| Formula | lab value | Method | Bulk modulus [GPa] |
|---|---|---|---|
| ilmenite-type sodium metaniobate | NaNbO3 (Pbcm): bulk modulus 157.5 GPa (298 K) | MACE-MPA-0 (machine-learned potential) | 68 |